First-principles data

Compound & Space group & Case & Functional & Remark & Result \\
\hline
W2C & P-31m & Rh on C's site, the lowest of the inequivalent sites & DFT (r2SCAN) & not checked against measurements & solution energy of Rh relative to bulk Rh and diamond 4.16 eV \\
Re & P6$_{3}$/mmc & point defect Mg$_{Re}$ & optB86b-vdW on r²SCAN geometries & not checked against measurements & Mg defect formation energy (reference: elemental bulk Mg) 1.51 eV \\
NiAl & Pm-3m & Sb on Al's site, rich limits set by the pure elements or spontaneous vacancies, ignoring other compounds & RPBE on r²SCAN geometries & not checked against measurements & Sb impurity formation energy in the Ni-rich limit, referenced to bulk Sb 0.74 eV; Sb impurity formation energy in the Al-rich limit, referenced to bulk Sb 1.78 eV \\
Mo$_{3}$Si & Pm$\bar{3}$n & point defect Zn$_{Si}$, chemical potentials bounded by the elemental phases or spontaneous vacancy formation, competing compounds not considered & RPBE on r²SCAN geometries & not checked against measurements & Zn impurity formation energy in the Mo-rich limit, referenced to bulk Zn -0.07 eV; Zn impurity formation energy in the Si-rich limit, referenced to bulk Zn 1.15 eV \\
Nb$_{2}$N & P$\bar{3}$1m & point defect Pd$_{Nb}$ & RPBE on r²SCAN geometries & not checked against measurements & Pd impurity formation energy, referenced to bulk Pd and bulk Nb 2.20 eV \\
zirconium interstitial in amorphous TaC & - & starting positions at the largest voids, after relaxation, mean over sites & PBEsol on r²SCAN geometries & not checked against measurements; a learned potential made the glass; an estimate, as the glass settled further at some sites; the glass settled further at some sites & formation energy in the Zr-rich limit (bulk Zr reference) -2.28 eV \\
Mo2N & I41/amd & Mg on Mo's site & RPBE on r²SCAN geometries & not checked against measurements; the host's order may not be its lowest; the perfect host can distort, which makes this less sure; may not be converged with the cell's size & Mg impurity formation energy, referenced to bulk Mg and bulk Mo -0.87 eV \\
Au & Fm$\bar{3}$m & point defect Al$_{Au}$ & PBEsol on r²SCAN geometries & not checked against measurements & Al defect formation energy (reference: elemental bulk Al) -1.14 eV \\